Computed values

hybrid DFT (HSE06) run on orthorhombic gadolinium scandium oxide finished: theoretical band gap = 6.19 eV
r2SCAN+U run on Pr2NiO4 [#139] (remark: 4f levels left out) finished: theoretical band gap = 1.50 eV
DFT (r2SCAN) run on Fe5Ni3 [P4/mmm] finished: theoretical band gap = 0.00 eV
r2SCAN+rVV10 run on K2BeF4 (dipotassium tetrafluoroberyllate) [#62] finished: theoretical band gap = 8.20 eV
hybrid DFT (HSE06) run on Mg2ZnBN3 [#194] finished: theoretical band gap = 2.08 eV
hybrid DFT (HSE06) run on NaBeAs [#194] finished: theoretical band gap = 1.96 eV
r2SCANh run on In2Ti2O7 [#12] finished: theoretical band gap = 4.70 eV
hybrid DFT (HSE06) run on Zn3Ga2O6 [#160] finished: theoretical band gap = 2.81 eV